Computed values

Hf3V2CN4 [P3m1] was studied in PET-OMat-S (machine-learned potential), where its volume equals 10.8 A^3/atom.